When MgNiCoF6 (space group P-31c) is calculated with r2SCAN+U, the effective valence band density of states (300 K) is 2.6e+21 cm^-3, the ΔE to next VB (same spin) is 0.00 eV and the splitting between the highest spin-up and highest spin-down valence states is 0.69 eV.
We ran r2SCAN on Tl3CuZn2F9 (space group C2/m) and found that its effective valence band density of states (300 K) is 1.1e+20 cm^-3, its ΔE to next VB (same spin) is 0.25 eV and its splitting between the highest spin-up and highest spin-down valence states is 0.25 eV.
When Na2(NH3)2B12H12 (space group P-3m1) is calculated with r2SCAN+rVV10, the effective valence band density of states (300 K) is 1.8e+21 cm^-3 and the energy spacing of the two uppermost valence bands is 0.00 eV.
We ran r2SCAN+rVV10 on Ba2UNpS6 (space group P21/c) and found that its effective valence band density of states (300 K) is 7.7e+19 cm^-3, its ΔE to next VB (same spin) is 0.00 eV and its splitting between the highest spin-up and highest spin-down valence states is 1.51 eV.